Calculated properties

r2SCAN ΔSCF on r2SCAN+rVV10 geometries predicts that a C atom (in a molecule with no bond to the surface; bonded to 2 C and N) of intact adsorbed aniline on amorphous SiO2 with 4.1 OH groups/nm² (coverage 0.69 × 10¹⁴ cm⁻²) (remark: not checked against measurements; one small patch, and a learned potential made the glass; the surface is metastable, as it has a lower form) has a core-level C 1s binding-energy shift (relative to C bonded to N and 2 C in gaseous aniline) of -0.11 eV, an initial-state part of the C 1s shift (relative to C bonded to N and 2 C in gaseous aniline) of 0.71 eV and a final-state (screening) part of the C 1s shift (relative to C bonded to N and 2 C in gaseous aniline) of -0.82 eV.

transition-state theory on r2SCAN+rVV10 predicts that the reaction Si2H6(g) → Si2H5* + H* (dissociative adsorption) at the two atoms of the upper terrace's last dimer (bare Si and bare Si) on otherwise H-terminated Si(001)-(2×1) with rebonded SB steps (surface cell area 4.73 nm²) (remark: this method missed its lab check on barriers; a bare dimer is flat rather than buckled in some state) has a log10 of the rate of crossing the barrier in s⁻¹ (from the gas at 1 Torr, per free site, 400 °C) of 2.8, a log10 of the rate of crossing the barrier in s⁻¹ (from the gas at 1 Torr, per free site, 600 °C) of 2.5, a log10 of the rate of crossing the barrier in s⁻¹ (from the gas at 1 Torr, per free site, 800 °C) of 2.4, a log10 of the rate of crossing the barrier in s⁻¹ (from the gas at 1 Torr, per free site, 1000 °C) of 2.3, a log10 of the rate constant of crossing the barrier in s⁻¹ (from the adsorbed state, 400 °C) of 10.3 and a log10 of the rate constant of crossing the barrier in s⁻¹ (from the adsorbed state, 600 °C) of 10.5.

HSE06 on r2SCAN geometries gives an In atom (neighbours O at 2.11, 2.15, 2.16, 2.17 and 2.20 Å; nearest metal Ga at 3.22 Å; 6.38 Å from the defect) at an O vacancy holding one H (charge 0; as H on metal; the missing O was bonded to 2 In, 1 Ga and 1 Zn; nearest metals Zn at 2.0 Å, In at 2.3 Å, In at 2.3 Å, Ga at 2.3 Å and Ga at 3.3 Å) in amorphous In-Ga-Zn oxide (In:Ga:Zn = 4:1:1) (remark: not checked against measurements; a learned potential made the glass; it may ionize in a larger cell; this method's Ga and In couplings were 30 to 70% too small in two measured radicals; the isotropic part lacks core polarization; this form is never the stable one in HSE06) an isotropic ¹¹⁵In hyperfine coupling of 125 MHz, a principal ¹¹⁵In hyperfine value (smallest in size) of 122 MHz, a principal ¹¹⁵In hyperfine value (middle in size) of 122 MHz and a principal ¹¹⁵In hyperfine value (largest in size) of 130 MHz.

PBE0-D3(BJ)//ωB97X-D3(BJ) gives the gas-phase dissociative electron attachment e⁻ + AlEt2Cl → AlEt2 + Cl⁻ (remark: not checked against measurements) a thermochemical threshold energy at 0 K of 1.62 eV.

r2SCAN gives In at the Σ5 (210)[001] symmetric tilt grain boundary in fcc Cu (substituting for Cu 1.7 Å from the boundary plane, one solute atom per 0.86 nm²) (remark: this method missed its lab check) a segregation energy from a substitutional site in bulk Cu (negative if bound) of -0.56 eV.

transition-state theory on rev-vdW-DF2//r2SCAN+rVV10 gives the reaction Si-H* + SiMe3(NMe2) → Si-SiMe3* + HNMe2 (SiMe3(NMe2) = (dimethylamino)trimethylsilane) on H-terminated Si0.5Ge0.5(100)-(2×1) (one H per dimer atom) (10 Pa gas pressure, 1.22 nm² cell) (remark: this method missed its lab check on sticking probabilities; one random arrangement of the alloy; with estimated vibrations) a log10 of the net rate per site in s⁻¹, ignoring competing reactions (150 °C) of -12.6, a log10 of the net rate per site in s⁻¹, ignoring competing reactions (250 °C) of -10.5, a log10 of the net rate per site in s⁻¹, ignoring competing reactions (350 °C) of -9.1 and a log10 of the net rate per site in s⁻¹, ignoring competing reactions (450 °C) of -8.1.

HSE06 gives Ba(Ga) in indium gallium zinc oxide (R3m) (remark: the host's gap may be too narrow; not checked against measurements) a transition level above valence band (0/-1) of 1.23 eV and a transition level below conduction band (0/-1) of 1.81 eV.

LDA gives SmAlO3 (Pnma) (remark: this method missed its lab check; 4f levels left out) a calculated band gap of 4.63 eV.

LAK on r2SCAN geometries predicts that an O vacancy (charge +1; the missing O was bonded to 1 In, 2 Ga and 1 Zn; nearest metals Ga at 1.7 Å, Zn at 1.9 Å, In at 2.5 Å, Ga at 2.7 Å and Ga at 3.0 Å) in amorphous In-Ga-Zn oxide (In:Ga:Zn = 1:3:6) (remark: not checked against measurements; a learned potential made the glass; it may ionize in a larger cell; this form is never the stable one in HSE06) has a standard deviation of the whole ESR pattern from In, Ga and H hyperfine splittings of 43.2 mT, a standard deviation of the whole ESR pattern from In, Ga and H hyperfine splittings (without the nucleus that adds most) of 21.5 mT and a participation ratio of the spin (as a share of a cell of about 150 atoms) of 0.120.

ωB97M-V//ωB97X-D3(BJ) gives the gas-phase dissociation Hf(SiMe3)(OMe)3⁻ → Hf(OMe)3 + SiMe3⁻ (remark: not checked against measurements; the ion is at best metastable; a dipole-bound anion wouldn't show in this basis) a dissociation energy at 0 K of 1.57 eV.

transition-state theory on r2SCAN-D4//PBE0-D3(BJ) predicts that the gas-phase reaction TeHCl → Te + HCl (remark: not checked against measurements; the products need a change of spin) has a log10 of the high-pressure rate constant in s⁻¹ (200 °C) of -3.2, a log10 of the high-pressure rate constant in s⁻¹ (300 °C) of -0.3 and a log10 of the high-pressure rate constant in s⁻¹ (400 °C) of 1.7.

ωB97M-V/SMD//B3LYP-D4 with no outer waters gives the [Ir(NH3)2(H2O)4]3+ cation in aqueous media (octahedral coordination, spin singlet) an intrinsic atomic orbital charge on Ir of 1.30 e, a mean intrinsic atomic orbital charge per ammonia ligand of 0.37 e, a mean intrinsic atomic orbital charge per water ligand of 0.24 e and an intrinsic atomic orbital charge on the most positive H of 0.457 e.

r2SCAN+rVV10 predicts that a lone Ru adatom on the Ag-alloyed Ta(110) surface, with Ag in 25% of top-layer sites (remark: the added element's arrangement is assumed) has a distance to the nearest Ta atom (at the easiest hop's saddle) of 2.26 Å, a height above the clean surface's outermost atom (at the easiest hop's saddle) of 1.72 Å, a Bader charge (at the easiest hop's saddle) of -0.66 e and a magnitude of its Hirshfeld spin moment (at the easiest hop's saddle) of 0.00 μB.

rev-vdW-DF2//r2SCAN+rVV10 gives the reaction MoO2Cl* → MoO2* + Cl* (further dissociation; following MoO2Cl2 → MoO2Cl* + Cl*; the grafted Mo is bonded to one N and one Ti of the surface) on bare TiN(100) (1.16 nm² cell) (remark: not checked against measurements; other bonds change too) an activation barrier of 1.13 eV and a reverse barrier of 0.20 eV.

LC-ωPBE-D3(BJ)/SMD//B3LYP-D4 with no outer waters gives the aqueous conversion of [Co(OH)3(H2O)3] (octahedral, singlet) to [Co(OH)3(H2O)2] (trigonal bipyramidal, quintet) (stoichiometry completed with H₂O(l)) (remark: not checked against measurements) a standard Gibbs energy change at 25 °C of -13.7 kJ/mol.

ωB97M-V//ωB97X-D3(BJ) gives the gas-phase dissociative electron attachment e⁻ + nHexNH2 → CH3CH2CH2CH2CH2CHNH2⁻ + H (parent molecule: hexylamine) (remark: not checked against measurements) a thermochemical threshold energy at 0 K of 4.15 eV.